DFT results

crystal	symmetry	system	theory	result
Sr2Pd4In3Sn	P-4m2	-	r²SCAN	EFG V<sub>zz</sub> (Sr) -0.32 ×10²¹ V/m²; Sr-site field-gradient asymmetry parameter 0.53; Sr NQCC (absolute value) 2.38 MHz; position of the highest-frequency peak in the strontium NQR spectrum 0.387 MHz; EFG V<sub>zz</sub> (Sn) -5.50 ×10²¹ V/m²; Sn-site field-gradient asymmetry parameter 0.00
NiCuAs2	P-3m1	-	r²SCAN	unscreened plasma frequency 6.04 eV; rms band velocity at the Fermi level 7.97 ×10⁵ m/s; ρ·λ 11.2 ×10⁻¹⁶ Ω m²; lowest Drude plasma frequency 5.01 eV; largest principal value of ω<sub>p</sub> 6.49 eV; best-axis ρλ 9.84 ×10⁻¹⁶ Ω m²
WRuPd	Cmcm	-	r²SCAN	optical reflectivity R at 450 nm 59 %; optical reflectivity R at 550 nm 61 %; optical reflectivity R at 633 nm 62 %; optical reflectivity R at 650 nm 62 %
Heusler ScPd<sub>2</sub>Sn	Fm-3m	-	r²SCAN	imaginary dielectric function ε<sub>2</sub> (interband only) at 3 eV 12; imaginary dielectric function ε<sub>2</sub> (interband only) at 5 eV 14
TlInSiF<sub>6</sub>	P3m1	-	r2SCAN + spin-orbit coupling	valence-band spin splitting 2 meV; spin-orbit-induced spin splitting in the conduction band 440 meV
Y<sub>5</sub>Ni<sub>2</sub>Sb	I4/mcm	Sb-121 Moessbauer spectrometry	r²SCAN	Sb IS vs. InSb 1.78 mm/s; Sb quadrupole coupling constant -0.37 mm/s; EFG V<sub>zz</sub> (Sb) 0.85 ×10²¹ V/m²; Sb-site field-gradient asymmetry parameter 0.00
CrSnTe<sub>3</sub>	P2<sub>1</sub>/m	-	r2SCAN+rVV10	modulus of rigidity 15.1 GPa; Young's modulus 39.3 GPa; Poisson's coefficient ν 0.30; theoretical density 6.33 g/cc; hydrostatic bulk modulus 31.1 GPa; A<sub>U</sub> 1.8
Fe<sub>4</sub>Pd<sub>5</sub>Au	P4/mmm	-	r²SCAN	size of the spin moment per iron atom with spin-orbit interaction included 3.30 Bohr magnetons; size of the spin moment per palladium atom with spin-orbit interaction included 0.34 Bohr magnetons; net spin magnetic moment including spin–orbit interaction 14.33 μB per formula unit